PBEsol gives Ga2GeTe4 (space group C2/m) a density of 6.222 g/cm³, a mean distance to the nearest neighbour of 2.705 Å, a lattice constant a of 13.80 Å, a lattice constant b of 4.288 Å, a lattice constant c of 6.904 Å and a β of the conventional cell of 109.3 °.